Simulation summary

1. one N atom replacing one O atom in a-InGaZnO4, at an O site originally bonded to Ga at 1.93 Å, Zn at 1.95 Å, Ga at 1.97 Å, Fermi level at the conduction band minimum, against ½N2 and ½O2: DD-PBE0 (remark: a learned potential made the glass; not checked against measurements, and a related check on crystals missed; one site in one model; includes a lasting rearrangement of the glass) defect formation energy E^f[X^q] for q = +1 5.79 eV
2. cyclo[C(CHC)CH(O)CHCCCH] adsorbed on Ru(10-11): optB88-vdW//rev-vdW-DF2 (remark: the same calculation in rev-vdW-DF2 missed its lab check) formation energy taking CH4(g), H2O(g) and H2(g) as reference states 7.71 eV
3. Rh(cod) adsorbed on Rh(111), cod: 1,5-cyclooctadiene: rev-vdW-DF2 (remark: this method missed its lab check) reaction energy of formation from solid rhodium, gaseous CH4 and gaseous H2 6.74 eV
4. C2 adsorbed on Mo(110): optB88-vdW//rev-vdW-DF2 (remark: the same calculation in rev-vdW-DF2 missed its lab check) formation energy referenced to gas-phase CH4 and H2 1.64 eV
5. Ti(HCl)(NH2)CpCl2 adsorbed on N/Ti-terminated TiN(100): r2SCAN+rVV10//rev-vdW-DF2 (remark: the same calculation in rev-vdW-DF2 missed its lab check; some starts fell apart, so it may be short-lived) reaction energy of formation from solid titanium and the gases CH4, HCl, NH3 and H2 -0.79 eV
6. OH adsorbed on Ir(111) precovered with 1.9 (MeCp) per nm², 1.61 nm² cell: RPBE//rev-vdW-DF2 (remark: the same calculation in rev-vdW-DF2 missed its lab check on clean surfaces) formation energy referenced to gas-phase H2O and H2 0.62 eV
7. Ti(cyclo[CCHCHCHCH])(N(CH3)2)3 adsorbed on Al-terminated Al3Ti(110): r2SCAN+rVV10//rev-vdW-DF2 (remark: the same calculation in rev-vdW-DF2 missed its lab check) formation energy ΔEf with respect to solid titanium and gaseous CH4, NH3 and H2 9.72 eV
8. CHOH on Al-terminated Al3Ta(110): RPBE//rev-vdW-DF2 (remark: the same calculation in rev-vdW-DF2 missed its lab check) formation energy taking CH4(g), H2O(g) and H2(g) as reference states 2.49 eV
9. O2 molecule at an interstitial site in amorphous InGaZnO with an In:Ga:Zn ratio of 1:1:4, site: beside a void, species at charge 0: triplet O2, metal bonds: none for one O and Zn at 2.30 Å for the other, Fermi level: CBM, reference: O2 gas: r2SCAN (remark: a learned potential made the glass; not checked against measurements, and a related check on crystals missed; without dispersion; one site in one model) defect formation energy E^f[X^q] for q = -1 0.31 eV